First-principles data

Crystal	Symmetry	System	Method	Remark	Result
zirconium carbide	Fm-3m, #225	Pt-on-Zr substitution (Pt_Zr)	RPBE on r2SCAN geometries	not checked against measurements	solution energy of Pt relative to bulk Pt and bulk Zr 4.88 eV
4H-silicon carbide	P63mc, #186	As–F complex (As_Si–F_C), 4H polytype, charge +2, on the C site with 4 Si at 1.89 Å and the Si site with 4 C at 1.89 to 1.90 Å, atom: As with 3 C at 1.95 to 1.98 Å, part of the defect	r²SCAN	-	QTAIM atomic charge of As in the ground state 0.77 e
bixbyite In2O3	Ia-3	Y on In's site, on the In site with 6 O neighbours at a mean 2.19 Å, net spin 1 μB at charge +1 and 0 μB at charge 0	DD-r2SCAN	the host also self-traps holes; from an extrapolated curve; such barriers missed their lab check, and real ones can be far lower	hole capture barrier Eb (classical, CCD, initial charge state q = 0) 0.05 eV; hole capture barrier from Marcus theory (initial charge state 0) 0.07 eV
clean Ge(100) surface with the p(2×2) buckled-dimer reconstruction	-	one impact of a neutral 50 eV Ar atom, impinging normally, impact parameters 0.78 Å (Ge, 3.0 Å below the top) and 1.28 Å (Ge, 4.4 Å below the top), slab 0 K, depth below the host's uppermost atom, negative if above	r2SCAN molecular dynamics	one trajectory, not a mean	E_kin of the slab at 650.1 fs 7.90 eV; E_kin of the slab at 692.1 fs 8.95 eV
gaseous InF(NH2)	-	name: amidofluoroindium	binary-encounter-Bethe (BEB) theory on G0W0 levels//ωB97X-D3(BJ)	not checked against measurements	incident electron energy at maximum ionization cross section 90 eV
hydroxyl-covered anatase TiO2(001) with a terminal OH density of 4.7 × 10¹⁴ cm⁻²	-	C atom (in C6H15O3Ti; bonded to 3 H and C; one of 3 alike) of the adsorbed product of the step O-H* + Ti(OEt)4 → O-Ti(OEt)3* + EtOH, adsorbed at a surface density of 0.78 × 10¹⁴ per cm²	HSE06 ΔSCF on r2SCAN+rVV10 geometries	its lab check passed, but had no case like this; the real surface's full reconstruction is left out; the product may have lower forms	BE(C 1s) relative to E_vac of the surface prior to adsorption (single-line experimental calibration) 290.28 eV
Ru(0001) surface with a monolayer of hydrogen adsorbed at fcc hollow sites	-	surface Ru atom (bonded to 3 H and 9 Ru, and to Si of the adsorbate; 0.1 Å above the adsorbate-free surface's top heavy atom) beside intact adsorbed SiH3(NMe2), adsorbed at a surface density of 0.99 × 10¹⁴ per cm²	r2SCAN ΔSCF on r2SCAN+rVV10 geometries	its lab check passed, but had no case like this	Ru 3d5/2 core-level binding energy (CLBE, Fermi-level reference, aligned to one measured peak) 279.77 eV; Ru 3d5/2 BE shift from the substrate signal -0.22 eV; Ru 3d5/2 CLS in the initial-state approximation, relative to the substrate peak -0.13 eV; core-hole screening contribution to the Ru 3d5/2 BE shift relative to the substrate signal -0.09 eV
(10-10) surface of wurtzite ZnO, originally clean, then Cl-substituted (O replaced by 2 Cl, 1.5 per nm²)	-	recoil ejection of ZnCl from the surface, collective outward surface-normal recoil of 6.541 eV on ZnCl with its co-shared ligands, 2 Zn-O, 1 Zn-Cl and 2 Cl-Zn substrate bonds, Zn 2.85 Å below the highest atom, 1.34 nm² cell, 0 K, one trajectory	r2SCAN molecular dynamics	-	ΔE_pot at 15.69 fs 0.99 eV; ΔE_pot at 33.17 fs 1.86 eV; ΔE_pot at 51.17 fs 2.44 eV; ΔE_pot at 72.17 fs 3.37 eV; ΔE_pot at 99.17 fs 3.47 eV; ΔE_pot at 129.17 fs 4.00 eV
monoclinic hafnia	-	Lu–Ta complex (Lu_Hf–Ta_Hf), charge -1, spin 1/2, about C1 symmetry, nucleus: Hf with 7 O at 2.04 to 2.24 Å, 3.41 Å from the atom with the most spin	HSE	hardly checked against measurements for such a metal; the isotropic part lacks core polarization	hafnium-177 hyperfine interaction tensor eigenvalue closest to zero 20.1 MHz; ¹⁷⁷Hf A-tensor eigenvalue of intermediate magnitude 21.0 MHz; ¹⁷⁷Hf HFC principal value Aii (greatest in magnitude) 21.5 MHz
amorphous InGaZnO4 with 6.9 OH per nm²	-	band of the bend of OH bonded to Ga (one mode per cell) at the reacting site before the step O-H* + Si2Cl6 → O-Si(SiCl3)Cl2* + HCl (SiCl3 = trichlorosilyl), 1.2 nm² cell	GGA-PBEsol	such values missed their lab check in r2SCAN+rVV10; one small patch, and a learned potential made the glass	harmonic frequency ω 1016 cm⁻¹
amorphous gallium-zinc oxide (5:1 Ga:Zn)	-	O atom (neighbours Ga at 1.83 Å (which has 4 O), Ga at 1.92 Å (5 O), Ga at 2.05 Å (5 O)), defect-free, melt-quenched sample 6, broadened by 1 eV, energy scale aligned to the experimental peak of ZnO	r2SCAN with half a core hole	such values missed their lab check; a learned potential made the glass	X-ray absorption onset E_onset at the O K edge (0.25 Mb criterion) 532.87 eV; center of gravity of the O K-edge absorption from 528 to 548 eV 539.28 eV; energy of the 1st of 3 peaks in the oxygen K-edge X-ray absorption spectrum 535.4 eV; O K-edge XAS peak position (peak 2 of 3) 539.8 eV; energy of the 3rd of 3 absorption maxima at the oxygen K edge 545.5 eV
aqueous [Ge(C7H4O3)(OH)3]⁻	-	trigonal bipyramidal, singlet, ligand bound by 1 carboxyl O and 1 phenolic O; ligand, in any protonation state: salicylate	B3LYP-D4/C-PCM with 12 explicit outer waters	-	mean Ge–O bond length to the ligand's phenol group 1.837 Å; Ge–O(ligand carboxyl) bond distance (mean) 1.958 Å; mean Ge–O(hydroxo) distance 1.817 Å; nHB donated to outer-shell waters 3; number of hydrogen bonds donated to the solute by outer-shell water molecules 7
reaction Co(tmeda)Cl2* → CoCl2* + tmeda* on Co/Si-terminated CoSi(100) precovered with 14.1 Si per nm²	-	1.56 nm² cell, tmeda: tetramethylethylenediamine	harmonic transition-state theory on RPBE//rev-vdW-DF2	the surface itself rearranges; a lower path, on which other bonds change too, may exist; only an estimate, as no saddle converged; may be too fast, as any rise to the separated fragments isn't counted; further bonds break past the saddle	log10 of the fraction of gas-phase collisions with the surface that lead to reaction at 300 °C -9.4
amorphous indium silicon oxide (In:Si = 14:1 in atomic ratio) with interstitial hydrogen	-	average of all samples	r²SCAN	a learned potential made the glass; not checked against measurements; the RPA puts such levels lower in energy	(+1/-1) CTL below the CBM (minimum-energy site for each charge, hydridic H only at -1) -1.47 eV
gaseous B(iPr)3	-	name: triisopropylborane	B2GP-PLYP-D3(BJ)//ωB97X-D3(BJ)	-	vertical ionization energy 9.42 eV; adiabatic ionisation potential (AIP) 8.58 eV
MgSe4Zn3	P-43m, #215	C-on-Se substitution (C_Se), ordered phase of the alloy	r²SCAN	-	net atomic charge of C from Bader analysis, defect charge state +3 -0.68 e; net atomic charge of C from Bader analysis, defect charge state +1 -1.10 e; net atomic charge of C from Bader analysis, defect charge state 0 -1.19 e; net atomic charge of C from Bader analysis, defect charge state -1 -1.39 e; net atomic charge of C from Bader analysis, defect charge state -2 -1.67 e